Computed values

EAM (force field) run on CoPt2Cu3 (space group Pmmm) finished: mean atomic volume = 12.3 Å³ per atom
HISS run on triclinic C6H16Al2Cl4N2 (space group P-1, No. 2) finished: calculated direct band gap = 7.963 eV
r2SCAN+D3(BJ) run on hexagonal S2Se2VZr (space group P-6m2, No. 187), keeping the MoVS2Se2 lattice finished: mean nearest-neighbour (NN) spacing = 2.494 Å, avg. NN distance at the Zr site (6 neighbors) = 2.619 Å
MACE-MPA-0+D3(BJ) (machine-learned potential) run on monoclinic silicon(IV) oxide (space group C2/m, No. 12) finished: polycrystalline shear modulus in the Voigt-Reuss-Hill approximation = 157.7 GPa, Young's modulus (Voigt–Reuss–Hill average) = 393.8 GPa, ν (Hill average) = 0.248, longitudinal sound speed in the polycrystalline material = 10.85 km s⁻¹, transverse sound velocity vt of the polycrystalline aggregate = 6.279 km s⁻¹, Debye characteristic temperature from elastic data = 1024 K [experiment: SiO2 (amorphous): longitudinal speed of sound 5968 m/s (293 K); SiO2 (amorphous, fused quartz): Young's modulus 70 GPa, transverse speed of sound 3764 m/s; SiO2 (amorphous, vitreous): shear modulus 31 GPa (298 K), Poisson's ratio 0.17 (298 K); SiO2 (α-quartz, P3121): Debye temperature 570 K (298 K, from elastic constants)]
HSE06 hybrid DFT run on monoclinic Ag2Au2Pt (space group Cm, No. 8), keeping the PtCd2Ag2 lattice finished: calculated E_gap = 0.00 eV
vdW-DF-cx run on trigonal MoTe8TiW2 (space group P3m1, No. 156) (remark: doubtful: it includes the strain energy of another functional's geometry) finished: formation enthalpy = -0.18 eV per atom
rev-vdW-DF2 run on rhombohedral GeMnTe3 (space group R-3, No. 148), antiferromagnetic order between adjacent (0001) planes finished: magnetic moment per atom = 0.00 μ_B/atom
RPA@r2SCAN run on hexagonal CoMoRu (space group P63/mmc, No. 194) finished: formation enthalpy = 0.06 eV per atom
DFT-LDA run on WRu2Ni (space group P4/mmm) finished: density of states within about 0.2 eV of the Fermi energy = 0.590 states/eV per atom, mean Fermi velocity ⟨vF⟩ = 4.653 10⁵ m/s
r2SCAN meta-GGA run on tetragonal CrMnV4 (space group P4/mmm, No. 123), ε_biax = +1.2% in the (100) plane (remark: doubtful) finished: strain energy = 4.529 meV per atom
SevenNet-l3i5 (machine-learned potential) run on orthorhombic AuRhSb2Ta12 (space group Pmm2, No. 25), ε_biax = +0.8% in the (001) plane finished: mean atomic volume = 18.4 Å³ per atom
DFT (PBEsol) run on orthorhombic Hf2IrPdSi2 (space group Pmn21, No. 31) finished: mean atomic volume = 15.6 Å³ per atom
r2SCAN meta-GGA run on monoclinic Ni2Pd2W (space group C2/m, No. 12) finished: mass density = 12.91 g/cm^3, mean nearest-neighbour (NN) spacing = 2.580 Å, lattice parameter a = 8.289 Å, length of lattice vector b = 3.657 Å, c-axis length = 5.983 Å, β angle of the conventional unit cell = 133.2 degrees
rev-vdW-DF2 run on In4Ga2Se5S (space group P3m1) finished: formation enthalpy = -0.51 eV per atom
PET-OMat-S (machine-learned potential) run on epsilon-trinickel nitride finished: mean atomic volume = 9.8 Å³ per atom
DFT (PBEsol) run on orthorhombic GaInN3Y (space group Imm2, No. 44) (remark: doubtful) finished: hole effective mass (harmonic mean over directions) = 0.710 m_e
r2SCAN meta-GGA run on tetragonal Cu3NiTi12 (space group I4/mmm, No. 139) finished: formation enthalpy = -0.09 eV per atom
r2SCAN meta-GGA run on WCr2PtN (space group P4/mmm) finished: density of states within about 0.4 eV of the Fermi energy = 0.729 states/eV per atom, polycrystalline shear modulus in the Voigt-Reuss-Hill approximation = 131.2 GPa, Young's modulus (Voigt–Reuss–Hill average) = 332.3 GPa, highest spin magnetic moment among all atomic sites = 2.135 μ_B, ν (Hill average) = 0.267, longitudinal sound speed in the polycrystalline material = 5.602 km s⁻¹
BEEF-vdW run on Tl2TiFCl4 (space group P4/mmm) finished: magnetic moment per atom = 0.12 μ_B/atom
r2SCAN meta-GGA run on cubic BaO6SrVZr (space group F-43m, No. 216) finished: mean atomic volume = 13.1 Å³ per atom
r2SCAN meta-GGA run on hexagonal Mo6P4Zr (space group P-6m2, No. 187) finished: mass density = 8.050 g/cm^3, mean nearest-neighbour (NN) spacing = 2.495 Å, lattice parameter a = 7.588 Å, c-axis length = 3.271 Å, average distance from the Mo site to the atoms in its nearest-neighbour shell = 2.773 Å
r2SCAN meta-GGA run on triclinic NbRu2Ta3 (space group P1, No. 1) finished: mean atomic volume = 16.5 Å³ per atom
DFT (PBEsol) run on rhombohedral AgAuSn4 (space group R-3m, No. 166) finished: density of states within about 0.4 eV of the Fermi energy = 0.440 states/eV per atom
r2SCAN meta-GGA run on monoclinic KO3Ru (space group P21/m, No. 11) (remark: doubtful: two programs disagree under PBEsol) finished: spin polarization near the Fermi level = 99.94 %